Tl₂SiSe₃ (space group No. 2); r2SCAN meta-GGA; hole Fröhlich mass: 0.81 mₑ; electron Fröhlich mass: 0.48 mₑ
MoAl12 (space group Im-3); r2SCAN meta-GGA; dNN(Mo–Al): 2.71 Å
GaBiO₃ (space group No. 161); r2SCAN meta-GGA (remark: signs depend on the cell's orientation); NLO coefficient d31: -7.55 pm/V; NLO coefficient d22: -3.57 pm/V; NLO coefficient d33: -3.26 pm/V
CuMnVS4 (space group Imma); r2SCAN meta-GGA; rms atomic displacement of copper per Cartesian direction at 0 K: 0.046 Å; rms atomic displacement of manganese per Cartesian direction at 0 K: 0.043 Å; rms atomic displacement of vanadium per Cartesian direction at 0 K: 0.047 Å; rms atomic displacement of sulfur per Cartesian direction at 0 K: 0.049 Å